We ran r²SCAN+rVV10+SOC on ordered CdSe0.5Te0.5 (R3m, No. 160) and found that its calculated lowest direct bandgap is 0.374 eV.
Experiment gives C (diamond) a smallest direct gap of 7.3 eV (E0' transition). When 4H diamond (carbon) is calculated with RPBE, the calculated lowest direct bandgap is 5.302 eV.